Calculated properties

At the r2SCAN level, an O atom (bonded to 2 In, 1 Ga and 1 Zn; 3.01 Å from the defect) at an O vacancy holding one H (charge -1; as H on metal; the missing O was bonded to 1 Ga and 3 Zn; nearest metals Zn at 2.0 Å, Ga at 2.2 Å, Zn at 2.5 Å, Zn at 2.5 Å and Zn at 2.7 Å) in low-density a-InGaZnO4 model with ρ = 5.53 g·cm⁻³ (remark: not checked against measurements; a learned potential made the glass; it may ionize in a larger cell; metals trap two of the electrons, and in HSE06 such forms are almost never as stable as charge +1; without the cell's charged background, about 0.2 eV higher per unit of positive charge; with the core hole its sign may differ) shows an O 1s binding energy shift in the initial-state approximation, relative to the O mean in the pristine film of 0.19 eV and an O 1s BE shift (initial state only, same atom, defective minus pristine) of 0.42 eV.